Simulation summary

[transition-state theory on rev-vdW-DF2//r2SCAN+rVV10] a-Al2O3 (7.2 OH/nm²), acetylacetone (enol) adsorbed, lateral cell area: 1.11 nm² (remark: not checked against measurements; one patch of a glass that a learned potential made; the slab has a lower form): Ea(molecular desorption, 250 °C) in the Arrhenius rate law = 1.16 eV, log10(k_des/s⁻¹) for molecular desorption at 150 °C = 5.0, log10(k_des/s⁻¹) for molecular desorption at 250 °C = 7.7, log10(k_des/s⁻¹) for molecular desorption at 350 °C = 9.5, log10(k_des/s⁻¹) for molecular desorption at 450 °C = 10.7